Computed values

ωB97M-V/SMD//B3LYP-D4 run on first intermediate in the aqueous cleavage of the Ge-N bond of Ge(OH)3-NHGeH3 (a cluster model of germanium oxynitride) by acid hydrolysis with H3O⁺, 3 further explicit waters, etchant at 1 mol/L, associative path; at this point: adduct finished: WBI of the Ge–N bond to the leaving group = 0.52, IAO charge on the central Ge atom = 1.71 e, net atomic charge of the leaving N from IAO population analysis = -0.86 e
ωB97M-V/SMD//B3LYP-D4 run on second intermediate in the aqueous cleavage of the Ge-N bond of Ge(OH)3-NHGe(OH)3 (a cluster model of the oxidised surface of a nitride of Ge) by water, 3 further explicit waters, in pure water, associative path; at this point: adduct finished: WBI of the Ge–N bond to the leaving group = 0.42, IAO charge on the central Ge atom = 1.71 e, net atomic charge of the leaving N from IAO population analysis = -0.88 e
ωB97M-V/SMD//B3LYP-D4 run on second intermediate in the aqueous cleavage of the Ge-N bond of Ge(OH)3-NHGe(OH)3 (a cluster model of the oxidised surface of a nitride of Ge) by OH⁻, 3 further explicit waters, etchant at 1 mol/L, associative path; at this point: adduct finished: WBI of the Ge–N bond to the leaving group = 0.43, IAO charge on the central Ge atom = 1.69 e, net atomic charge of the leaving N from IAO population analysis = -0.90 e
ωB97M-V/SMD//B3LYP-D4 run on second transition state in the aqueous cleavage of the Ge-N bond of Ge(OH)3-NHGeH3 (a cluster model of germanium oxynitride) by HCl, 3 further explicit waters, etchant at 1 mol/L, its parts already together, associative path; at this point: Ge-N breaks finished: WBI of the Ge–N bond to the leaving group = 0.10, IAO charge on the central Ge atom = 1.60 e, net atomic charge of the leaving N from IAO population analysis = -0.94 e
ωB97M-V/SMD//B3LYP-D4 run on the second intermediate in the aqueous cleavage of the Ge-N bond of Ge(OH)3-NH2 (a cluster model of the oxidised surface of a nitride of Ge) by OH⁻, 3 further explicit waters, etchant at 1 mol/L, associative path; at this point: adduct finished: WBI of the Ge–N bond to the leaving group = 0.40, IAO charge on the central Ge atom = 1.69 e, net atomic charge of the leaving N from IAO population analysis = -0.75 e
ωB97M-V/SMD//B3LYP-D4 run on intermediate in the aqueous cleavage of the Ge-N bond of Ge(OH)3-NHGeH3 (a cluster model of germanium oxynitride) by HF with H3O⁺, 3 further explicit waters, etchant at 1 mol/L, its parts already together, associative path; at this point: adduct finished: WBI of the Ge–N bond to the leaving group = 0.52, IAO charge on the central Ge atom = 1.75 e, net atomic charge of the leaving N from IAO population analysis = -0.86 e, Wiberg bond order of the new Ge–F bond = 0.47
ωB97M-V/SMD//B3LYP-D4 run on the first transition state in the aqueous cleavage of the Ge-N bond of Ge(OH)3-NHGe(OH)3 (a cluster model of the oxidised surface of a nitride of Ge) by OH⁻, 3 further explicit waters, etchant at 1 mol/L, associative path; at this point: Ge-O forms and H transfer finished: WBI of the Ge–N bond to the leaving group = 0.79, IAO charge on the central Ge atom = 1.67 e, net atomic charge of the leaving N from IAO population analysis = -1.11 e, Wiberg bond index of the forming Ge–O bond = 0.39
ωB97M-V/SMD//B3LYP-D4 run on intermediate in the aqueous cleavage of the Ge-N bond of Ge(OH)3-NHGeH3 (a cluster model of germanium oxynitride) by HF, 3 further explicit waters, etchant at 1 mol/L, associative path; at this point: adduct finished: WBI of the Ge–N bond to the leaving group = 0.52, IAO charge on the central Ge atom = 1.74 e, net atomic charge of the leaving N from IAO population analysis = -0.86 e, Wiberg bond order of the new Ge–F bond = 0.49
ωB97M-V/SMD//B3LYP-D4 run on second transition state in the aqueous cleavage of the Ge-N bond of Ge(OH)3-NHGeH3 (a cluster model of germanium oxynitride) by acid hydrolysis with H3O⁺, 3 further explicit waters, etchant at 1 mol/L, associative path; at this point: H transfer finished: WBI of the Ge–N bond to the leaving group = 0.50, IAO charge on the central Ge atom = 1.72 e, net atomic charge of the leaving N from IAO population analysis = -0.86 e
ωB97M-V/SMD//B3LYP-D4 run on the fourth transition state in the aqueous cleavage of the Ge-N bond of Ge(OH)3-NH2 (a cluster model of the oxidised surface of a nitride of Ge) by F⁻, 3 further explicit waters, etchant at 1 mol/L, associative path; at this point: Ge-N breaks finished: WBI of the Ge–N bond to the leaving group = 0.10, IAO charge on the central Ge atom = 1.73 e, net atomic charge of the leaving N from IAO population analysis = -0.84 e
ωB97M-V/SMD//B3LYP-D4 run on second transition state in the aqueous cleavage of the Ge-N bond of Ge(OH)3-NHGe(OH)3 (a cluster model of the oxidised surface of a nitride of Ge) by HF2⁻, 3 further explicit waters, etchant at 1 mol/L, associative path; at this point: H transfer finished: WBI of the Ge–N bond to the leaving group = 0.65, IAO charge on the central Ge atom = 1.72 e, net atomic charge of the leaving N from IAO population analysis = -1.01 e